DFT results

Pd substituting for Au in Au12Ge (space group Im-3) (1 in 24) was studied in WC (remark: doubtful: it includes the strain energy of another functional's geometry), where its ΔE_sub equals -0.31 eV. Zr incorporated on the Hf sublattice in HfRu3C (space group Pm-3m) (1 in 8) was studied in DFT-PBEsol, where its ΔE_sub equals 0.12 eV. Within DFT (r2SCAN), As incorporated on the Si sublattice in Sn3Ge8Si (space group P3m1) (1 in 4) is found to have a ΔE_sub of 0.16 eV. Within AM05, Se incorporated on the W sublattice in BaWO4 (barium tungstate) (space group C2/c) (1 in 4) (remark: doubtful: it includes the strain energy of another functional's geometry) is found to have a ΔE_sub of 5.51 eV. Pd incorporated on the Zr sublattice in Zr3O (space group P6322) (1 in 18) was studied in TM (remark: doubtful: it includes the strain energy of another functional's geometry), where its ΔE_sub equals 0.78 eV. Cd incorporated on the Pd sublattice in PdNi6 (space group I4/mmm) (1 in 5) was studied in DFT (r2SCAN), where its ΔE_sub equals 0.14 eV. Co substituting for Ge in Cr3Ge (space group Pm-3n) (1 in 8) was studied in DFT (LDA) (remark: doubtful: it includes the strain energy of another functional's geometry), where its ΔE_sub equals 0.92 eV. Within hybrid DFT (HSE06), Hg incorporated on the Al sublattice (next to 3 Ir, 2 Ni and 3 Rh) in IrRhNiAl3 (space group P3m1) (1 in 18) (remark: doubtful) is found to have a ΔE_sub of 3.06 eV.